DFT results

* Ru₂PtNi (#123), +2.4% uniaxial deformation along [100]: PBE mean atomic volume 14 Å3/atom
* ScCdSi (#187): PET-OMat-S (machine-learned potential) mean atomic volume 19 Å3/atom
* GeSn₃O₄ (#8), at 2 GPa: r2SCAN+rVV10 mean atomic volume 16 Å3/atom
* cassiterite (tin dioxide), ε_biax = +1.6% in the (001) plane, all other strains zero: PBE harmonic mean of the directional hole effective masses 1.311 m_e, strain energy Es 6.584 meV atom⁻¹, average in-plane normal stress (+ tensile, − compressive) 5.009 GPa